With r2SCAN+rVV10, we obtain for tetragonal GaIn$_{2}$Na (P4/mmm, No. 123) a ratio of the second-greatest to the greatest of the three principal plasma energies of 0.96, a share of sunlight that a flat surface absorbs of 13 %, a transmittance of daylight through a film 10 nm thick of 19 %, a plasmonic quality −ε1/ε2 at 633 nm of 2.07, a reflectance at 633 nm of 87 % and a contrast of the reflectance between polarisations at 633 nm of 1 points. With hybrid DFT (HSE06), we obtain for ZrSnO4 (P2/c) a computed band gap of 5.24 eV. Calculations on tetragonal AuGdTe$_{2}$(102) surface (P-42$_{1}$m, No. 113) with DFT (r2SCAN) yield a surface energy of 0.36 J/m². With HSE06 with independent particles, at long wavelengths, we obtain for AgMg2GaTe4 (I-42m) a long-wave birefringence by independent particles on HSE06's bands of 0.035 and a long-wave refractive index by independent particles on HSE06's bands of 2.51.